Formula; Symmetry; System; Functional; Ionization potential [eV]
TlNO2 (10-10); P3121, No. 152; 6.4 Å film; r²SCAN; 5.42